First-principles data

Crystal & Space group & Method & Isotropic shear modulus μ (Hill approximation) [GPa] & Aggregate Young's modulus Y (VRH) [GPa] & Elastic stiffness c11 [GPa] & Elastic stiffness c12 [GPa] & Elastic stiffness c13 [GPa] & Elastic stiffness c33 [GPa] \\
\hline
hexagonal ordered Mg0.5Zn1.5Ag & #191 & PET-OMAD-S (machine-learned potential) & 37.97 & 99.15 & 131.9 & 60.55 & 51.87 & 175.8 \\